r2SCAN+rVV10 predicts that the Ru(10-10) surface carrying 13.1 adsorbed bromine atoms per nm², with no termination before adsorption (0.92 nm² supercell) (remark: a rebuilt layer, which a real surface needn't reach; from a provisional projection; r2SCAN+rVV10's magnetism here may be an artefact) has a mean ICOHP of the intact back bonds to Ru before the modification (surface Ru bonded to 1 Br of the added atoms) of -1.55 eV and a mean ICOHP of the intact back bonds to Ru after the modification (surface Ru bonded to 1 Br of the added atoms) of -1.56 eV.